Calculated properties

* Fe₅Si (P3̄m1): PBEsol K0 230 GPa
* S₃Se₅Sn₂W₂ (P3m1): rev-vdW-DF2 E_f -0.31 eV/atom
* Br₆InTl (R3̄): LDA Hill-averaged shear modulus GH 13.78 GPa, isotropic Young's modulus in the Voigt–Reuss–Hill (VRH) scheme 37.03 GPa, C11 57.68 GPa, C12 32.69 GPa, C13 30.43 GPa
* H₆Li₃Re (Fm3̄m): r²SCAN ρ 4.026 g/cm3, mean NN distance 1.894 Å, a 7.058 Å, mean first-shell distance at the Li site 2.355 Å